At the the RPA on formation and cohesion (on r2SCAN's orbitals) level, C6H14N4 (C2/c) shows an E_coh (RPA) of 3.93 eV/atom and a RPA-calculated E_form of -0.01 eV/atom.

According to the RPA on formation and cohesion (on r2SCAN's orbitals), Al5As3S3 (Pmm2) has an E_coh (RPA) of 3.92 eV/atom.

According to the RPA on formation and cohesion (on r2SCAN's orbitals), Sc2SCl2 (C2/m) has an E_coh (RPA) of 4.71 eV/atom and a RPA-calculated E_form of -2.13 eV/atom.

At the the RPA on formation and cohesion (on r2SCAN's orbitals) level, Sb (I-43m, cubic) shows an E_coh (RPA) of 2.43 eV/atom and a RPA-calculated E_form of 0.30 eV/atom. In experiments on Sb (R-3m), the cohesive energy is 60.8 kcal/mol. In experiments on Sb (amorphous, IV, explosive), the formation enthalpy is 2.54 kcal/mol (298 K, relative to crystalline Sb III).

According to the RPA on formation and cohesion (on r2SCAN's orbitals), Sr3B2S6 (C2/c, monoclinic) has an E_coh (RPA) of 4.56 eV/atom and a RPA-calculated E_form of -1.64 eV/atom.

According to the RPA on formation and cohesion (on r2SCAN's orbitals), Na3BN2 (P21/c, monoclinic) has an E_coh (RPA) of 3.65 eV/atom and a RPA-calculated E_form of -0.63 eV/atom.

According to the RPA on formation and cohesion (on r2SCAN's orbitals), B1 SrTe has an E_coh (RPA) of 3.90 eV/atom and a RPA-calculated E_form of -2.02 eV/atom. In the lab, it shows a cohesive energy of 165 kcal/mol.

At the the RPA on formation and cohesion (on r2SCAN's orbitals) level, orthorhombic Co2Si shows an E_coh (RPA) of 4.59 eV/atom.